{"compound": "Nb2RhAl3 (10-10) surface", "space_group": "P63/mmc, No. 194", "system": "13.5 Å film", "method": "r2SCAN meta-GGA", "electron work function [eV]": 3.92}
{"compound": "CsLiMgS2", "space_group": "I-4m2", "system": "neutral Li vacancy, 25-atom cell, from the pure elements", "method": "r2SCAN+D4", "formation energy [eV]": 3.83}
{"compound": "Y2ZnAl", "space_group": "P4/mmm", "system": "(110) surface, 5.0 Å film", "method": "N12", "remark": "doubtful: it includes the strain energy of another functional's geometry", "surface energy per unit area [J m-2]": 1.33}
{"compound": "In2Ga6AsPBi6", "space_group": "Imm2", "method": "PET-OMat-S (machine-learned potential)", "incompressibility [GPa]": 37}
{"compound": "Sn3Si5C6Ge2", "space_group": "P1, No. 1", "system": "Sb_Si (site 5 of 5), 1 in 10", "method": "DFT-LDA", "remark": "doubtful: the cells may differ in a second way, such as a distortion that only some of them made, so their differences needn't come from the stated change", "near-Fermi-level density of states (DOS, window half-width ≈ 0.4 eV) [states/eV per atom]": 0.146}
{"compound": "Cu8P (100) surface", "space_group": "I4/mmm, No. 139", "system": "3.8 Å film", "method": "DFT (PBEsol)", "near-Fermi-level density of states (DOS, window half-width ≈ 0.2 eV) [states/eV per atom]": 0.432}
{"compound": "Rb2Cu2STe", "space_group": "Amm2", "system": "neutral Rb vacancy (next to 4 Cu, 4 S and 1 Te), 36-atom cell, from the pure elements", "method": "DFT (PBEsol)", "formation energy [eV]": 2.48}
{"compound": "MgSnBi2", "space_group": "I-42d, No. 122", "method": "DFT (PBEsol)", "shear modulus (VRH average) [GPa]": 10.73, "modulus of elasticity (Hill average) [GPa]": 29.06, "elastic stiffness constant C11 [GPa]": 41.97, "elastic stiffness constant C12 [GPa]": 28.87, "elastic stiffness constant C13 [GPa]": 28.59, "elastic stiffness constant C33 [GPa]": 43.37}
{"compound": "LaZrN2", "space_group": "R-3m", "system": "P substituting for N, 1 in 14", "method": "r2SCAN+rVV10", "near-Fermi-level density of states (DOS, window half-width ≈ 0.4 eV) [states/eV per atom]": 0.269}
{"compound": "Al2InGa3As2Sb4", "space_group": "C2, No. 5", "method": "r2SCAN meta-GGA", "formation energy from the elements [eV per atom]": 0.06}
{"compound": "CrIrAl2", "space_group": "Fm-3m", "method": "r2SCAN meta-GGA", "elastic stiffness constant C12 [GPa]": 171.8, "elastic stiffness constant C44 [GPa]": 146.5, "largest single-site spin moment (m_max) [Bohr magnetons]": 3.338, "Voigt-Reuss-Hill Poisson ratio ν_VRH": 0.349, "longitudinal sound speed in the polycrystalline material [km s⁻¹]": 5.379, "aggregate shear-wave velocity VS [km s⁻¹]": 2.588}
{"compound": "In4Ga4P3As5", "space_group": "P3m1", "method": "r2SCAN0", "calculated largest energy gap near the Fermi level [eV]": 1.535, "calculated highest occupied to lowest unoccupied eigenvalue gap [eV]": 1.535}
{"compound": "Pd4InGa5", "space_group": "Cm, No. 8", "method": "SevenNet-l3i5 (machine-learned potential)", "aggregate shear-wave velocity VS [km s⁻¹]": 1.326, "elastic-constant Debye temperature TD [K]": 172.6}
{"compound": "NiAu2Zn3", "space_group": "P4/mmm", "system": "(110) surface, 8.5 Å film", "method": "r2SCAN+rVV10", "surface energy per unit area [J m-2]": 1.41}
{"compound": "Mg4CuZn", "system": "film with its surfaces parallel to the (100) planes, about 13 Å thick", "method": "optPBE-vdW", "near-Fermi-level density of states (DOS, window half-width ≈ 0.2 eV) [states/eV per atom]": 0.427}
{"compound": "LaBiAl2O6", "space_group": "R32", "method": "DFT (PBEsol)", "calculated largest energy gap near the Fermi level [eV]": 2.701, "calculated highest occupied to lowest unoccupied eigenvalue gap [eV]": 2.701}